First-principles data

trigonal TiSTe (P-3m1), -3% biaxial strain parallel to (0001) / rVV10 / density of states within about 0.2 eV of the Fermi energy 0.554 states/eV per atom / E_strained − E_unstrained 16.29 meV per atom / average in-plane stress (tensile positive) -3.789 GPa
tetragonal Mo3PtGeSi3 (P4mm) / r²SCAN / density of states within about 0.2 eV of the Fermi energy 0.677 states/eV per atom
tetragonal FeCo2PdN (P4/mmm) / rVV10 / density of states within about 0.2 eV of the Fermi energy 0.902 states/eV per atom / spin polarisation in the vicinity of the Fermi level -64.19 % / maximum site-projected spin moment 2.714 μB
gamma-TiAl / MS2 / density of states within about 0.2 eV of the Fermi energy 0.823 states/eV per atom / avg. Fermi velocity v_F 3.925 10⁵ m/s
ZrTaAl (Imma) / HSE / density of states within about 0.2 eV of the Fermi energy 0.742 states/eV per atom
rhombohedral In5N2As3 (R3m), under 3 GPa / GGA-PBEsol / density of states within about 0.2 eV of the Fermi energy 0.108 states/eV per atom
TaRu5Si4 (P4/mmm), +1.5% biaxial strain in the (110) plane / HSE / density of states within about 0.2 eV of the Fermi energy 0.286 states/eV per atom / average in-plane stress (tensile positive) 4.665 GPa
orthorhombic Hf3NbCN3 (Pmmm), same cell size and shape as Hf3ZrCN3 / r²SCAN+SOC / density of states within about 0.2 eV of the Fermi energy 0.304 states/eV per atom